Computed values

* La2RhPtIn4 in Amm2: DFT-r2SCAN ρλ product along the least favorable axis 24.4 ×10⁻¹⁶ Ω m²
* Ir2VTi3 in P-3m1: DFT-r2SCAN ρλ product along the least favorable axis 17.7 ×10⁻¹⁶ Ω m², spin polarization P of the electric current -2 %
* Ni3Ir in Pmm2: DFT-r2SCAN ρλ product along the least favorable axis 7.87 ×10⁻¹⁶ Ω m², spin polarization P of the electric current 37 %
* PtTa2Te6 in C2/m: r2SCAN+rVV10 ρλ product along the least favorable axis 476 ×10⁻¹⁶ Ω m²
* Cu9Mn3Dy2P7 in P-6: DFT-r2SCAN ρλ product along the least favorable axis 406 ×10⁻¹⁶ Ω m²
* Y2Zn2Ga3 in Cmcm: DFT-r2SCAN ρλ product along the least favorable axis 59.0 ×10⁻¹⁶ Ω m²
* ScYLa6 in P4/mmm: DFT-r2SCAN ρλ product along the least favorable axis 44.8 ×10⁻¹⁶ Ω m²
* AuPd6Ba2P in C2/m: DFT-r2SCAN ρλ product along the least favorable axis 71.2 ×10⁻¹⁶ Ω m²